Computed values

With DFT (r2SCAN), we obtain for SrZrN2 [I-42d, No. 122] (pressure: 3 GPa) a harmonic mean of the directional hole effective masses of 1.069 m_e.

Calculations on InAlSe3 [Cmc21, No. 36] with r2SCAN+D3(BJ) yield a harmonic mean of the directional hole effective masses of 0.693 m_e.

Calculations on CdHg3Se2Te2 [Cmm2] with TASK (remark: doubtful: the gap is so narrow that the bands may be inverted) yield a harmonic mean of the directional hole effective masses of 0.069 m_e.

Calculations on ordered AlP0.2Sb0.8 [I-4, No. 82] with DFT-PBEsol yield a harmonic mean of the directional hole effective masses of 0.231 m_e, a shear modulus (VRH average) of 31.37 GPa, a modulus of elasticity (Hill average) of 79.97 GPa, a stiffness matrix element C11 of 94.73 GPa and a stiffness matrix element C12 of 38.04 GPa.

With rVV10, we obtain for InSbS2 [R3m, No. 160] a harmonic mean of the directional hole effective masses of 0.288 m_e.

With DFT (r2SCAN), we obtain for CaMgO4 [P-1, No. 2] (P-1 ordering, 58% unlike pairs) a harmonic mean of the directional hole effective masses of 2.051 m_e and an energy relative to the ordered P21/c structure of 16.25 meV atom⁻¹.

With DFT (LDA), we obtain for Rb2Pt3S4 [Fmmm, No. 69] (biaxially strained by -3% in the (001) plane) (remark: doubtful) a harmonic mean of the directional hole effective masses of 1.619 m_e.

With DFT-PBEsol, we obtain for Pb2ScNbO6 (PSN) [C2/m, No. 12] a harmonic mean of the directional hole effective masses of 0.678 m_e and a median of the energy distribution of optical transitions of 5.646 eV.

Calculations on K3NbSe2Te2 [Fmm2, No. 42] with optB88-vdW yield a harmonic mean of the directional hole effective masses of 0.731 m_e.

With TASK, we obtain for Al5Ga3N8 [C222] (+1.5% uniaxial strain along [100], other dimensions held) a harmonic mean of the directional hole effective masses of 0.739 m_e.

With DFT (r2SCAN), we obtain for AgNbWO6 [P-421m] (remark: doubtful) a harmonic mean of the directional hole effective masses of 4.066 m_e.

With SCAN, we obtain for K2Li2HfSe4 [C2/m] (remark: doubtful) a harmonic mean of the directional hole effective masses of 0.583 m_e.

With SOGGA, we obtain for SrMg5P4 [P-3m1, No. 164] a harmonic mean of the directional hole effective masses of 0.296 m_e.

Calculations on In2Al3AsP4 [R3m, No. 160] with DFT (r2SCAN) yield a harmonic mean of the directional hole effective masses of 0.297 m_e.

With DFT-PBEsol, we obtain for ordered Cd0.8Zn0.2Se [I-4, No. 82] (biaxially strained by -2.4% in the (001) plane) a harmonic mean of the directional hole effective masses of 0.143 m_e, a strain energy E_s of 5.325 meV atom⁻¹ and an average in-plane stress (tensile positive) of -1.255 GPa.

Calculations on C2H4O2SSe [Pc, No. 7] (pressure: 1.5 GPa) with TM yield a harmonic mean of the directional hole effective masses of 1.425 m_e.